| compound | functional | remark | result | experimental value |
|---|---|---|---|---|
| F-43m ZnTe(110) on F-43m CdS(110) | r2SCAN+rVV10 with HSE06 band edges | this method missed its lab check | ΔEc (ZnTe relative to CdS) 1.21 eV | - |
| F-43m GaSb(110) on F-43m ZnTe(110) | HSE06 | this method missed its lab check | ΔEc (GaSb relative to ZnTe) -0.62 eV | the interface of GaSb with ZnTe: conduction band offset = 1.25 eV (ZnTe's edge is the higher, (110) face, crystalline ZnTe on GaSb(110), photoemission) |
| I-42d CuGaSe2(110) on F-43m ZnSe(110) | r2SCAN+rVV10 with dielectric-dependent hybrid r2SCAN band edges | this method missed its lab check | ΔEc (CuGaSe2 relative to ZnSe) -0.39 eV | - |
| F-43m AlSb(110) on I-42d CuAlTe2(110) | r2SCAN+rVV10 with dielectric-dependent hybrid r2SCAN band edges | this method missed its lab check | ΔEc (AlSb relative to CuAlTe2) -0.25 eV | - |
| F-43m AlAs(110) on F-43m GaP(110) | HSE06 | this method missed its lab check | ΔEc (AlAs relative to GaP) -0.15 eV | - |
| F-43m CdSe(110) on F-43m ZnTe(110) | r2SCAN+rVV10 | this method missed its lab check | ΔEc (CdSe relative to ZnTe) -1.50 eV | the interface of ZnTe with CdSe: conduction band offset = 1.35 eV (ZnTe's edge is the higher, film) |
| I-42d CuInSe2(110) on F-43m AlAs(110) | r2SCAN+rVV10 | this method missed its lab check | ΔEc (CuInSe2 relative to AlAs) -1.15 eV | - |
| F-43m GaP(110) on Fd-3m Si(110) | HSE06 | this method missed its lab check | ΔEc (GaP relative to Si) 0.66 eV | the interface of Si with GaP: conduction band offset = 0.33 eV (GaP's edge is the higher, (110) face, amorphous or crystalline Si on GaP(110), photoemission) |
| F-43m InP(110) on I-42d CuInSe2(110) | r2SCAN+rVV10 with dielectric-dependent hybrid r2SCAN band edges | this method missed its lab check | ΔEc (InP relative to CuInSe2) 0.52 eV | - |
| I-42d CuInSe2(110) on I-42d CuInS2(110) | r2SCAN+rVV10 | this method missed its lab check | ΔEc (CuInSe2 relative to CuInS2) -0.14 eV | - |
| F-43m GaAs(110) on Fd-3m Ge(110) | r2SCAN+rVV10 with dielectric-dependent hybrid r2SCAN band edges | this method missed its lab check | ΔEc (GaAs relative to Ge) 0.12 eV | the interface of GaAs with Ge: conduction band offset = 0.15 eV (in size, 298 K, non-degenerate p-type Ge on non-degenerate GaAs, approximate, derived from built-in voltages) |
| P63mc ZnO(10-10) on 6H SiC(0001)B | r2SCAN+rVV10 with dielectric-dependent hybrid r2SCAN band edges | this method missed its lab check | ΔEc (ZnO relative to SiC) -2.64 eV | - |
| F-43m AlP(110) on I-42d CuInS2(110) | r2SCAN+rVV10 with HSE06 band edges | this method missed its lab check | ΔEc (AlP relative to CuInS2) 0.65 eV | - |
| F-43m GaAs(110) on F-43m InP(110) | r2SCAN+rVV10 | this method missed its lab check | ΔEc (GaAs relative to InP) 0.19 eV | the interface of InP with GaAs: conduction band offset = 0.43 eV (in size) |
| F-43m BeTe(110) on F-43m InP(110) | r2SCAN+rVV10 with HSE06 band edges | this method missed its lab check | ΔEc (BeTe relative to InP) 1.03 eV | - |
| Fd-3m Si(110) on F-43m ZnS(110) | r2SCAN+rVV10 with dielectric-dependent hybrid r2SCAN band edges | this method missed its lab check | ΔEc (Si relative to ZnS) -0.84 eV | - |